Simulation summary

formula; system; theory; remark; result
NH2-functionalized α-cristobalite SiO2(101) (4.9 groups/nm²); O atom (bonded to N of the surface) of reacted O3 (split into H2NO (with NH2 from the slab, with no bond to the surface) and O2 (on Si)), at a coverage of 0.61/nm²; r2SCAN ΔSCF on r2SCAN+rVV10 geometries; "its lab check passed, but had no case like this; one of several forms of this termination; the surface is metastable, as it has a lower form; other products may be lower"; initial-state part of the O 1s shift (relative to the substrate's own line) 2.27 eV
fluorinated monoclinic HfO2(-111), with 18.3 F per nm²; "O atom (bonded to C; one of 5 alike) of intact adsorbed dicobalt hexacarbonyl tert-butylacetylene, coverage 0.76 per nm²"; r2SCAN ΔSCF on r2SCAN+rVV10 geometries; "not checked against measurements; the surface is metastable, as it has a lower form; a bond of the surface opens"; initial-state part of the O 1s shift (relative to O bonded to C in gaseous CCTBA) 0.73 eV
bare (0001)-oriented slab of hexagonal La2O3; "surface O atom (bonded to 4 La; 0.7 Å below the adsorbate-free surface's top heavy atom) beside intact adsorbed hexafluoroacetylacetone (enol), at a coverage of 0.83/nm²"; r2SCAN ΔSCF on r2SCAN+rVV10 geometries; "its lab check passed, but had no case like this; the substrate's O line converged slowly"; initial-state part of the O 1s shift (relative to the substrate's own line) -0.22 eV